Calculated properties

With r2SCAN + SOC, we obtain for NaSn5 in P-421m (r2SCAN structure) a (ρ₀λ)_a, constant mean free path of 21.5 ×10⁻¹⁶ Ω m², a product of bulk resistivity and electron mean free path for current along c, with constant mean free path of 326 ×10⁻¹⁶ Ω m² and a ρ×λ figure of merit (constant mean free path, from the isotropic average of the conductivity tensor) of 31.3 ×10⁻¹⁶ Ω m².